With a mean-field microkinetic model on optB88-vdW//rev-vdW-DF2 (worse than guessing on published processes), we obtain for the Ni(iPr-dad)2/Si3H8 thermal ALD process for NiSi on NiSi(111) with mixed Ni/Si termination (doses: 10 Pa for 2 s then 100 Pa for 10 s, with 5 s purges, iPr-dad: 1,4-diisopropyl-1,4-diazabutadiene) (remark: this model missed its lab check; growth from the precursor alone may be false; the model has no sink for the precursor's carbon, so any that stays limits growth; no growth of NiSi, with solid C favoured; that may be false, as this functional puts deposition too far uphill) a net Ni GPC at 200 °C of 0.00 atoms/nm², a net Si GPC at 200 °C of 0.00 atoms/nm², a net Ni GPC at 400 °C of 0.00 atoms/nm² and a net Si GPC at 400 °C of 0.00 atoms/nm². With a mean-field microkinetic model on r2SCAN+rVV10//rev-vdW-DF2 (worse than guessing on published processes), we obtain for thermal ALD of Ni2Si on Ni-terminated δ-Ni2Si(100) (axes b < a < c) from Ni(iPr-dad)2, then SiH3Cl (doses: 10 Pa for 2 s then 100 Pa for 10 s, with 5 s purges, iPr-dad: 1,4-diisopropyl-1,4-diazabutadiene) (remark: this model missed its lab check; growth from the precursor alone may be false; the model has no sink for the precursor's carbon, so any that stays limits growth; some by-products' volatility is assumed; saturation is unsure, as dense layers rebuild the surface; unlimited, CVD-like growth from an endless supply of gas, off the film's composition, with solid C favoured; the precursor alone deposits more if its residues can form a compound; may be a numerical spike) a net Ni GPC at 300 °C of 2.5 atoms/nm² and a net Si GPC at 300 °C of 5.0 atoms/nm².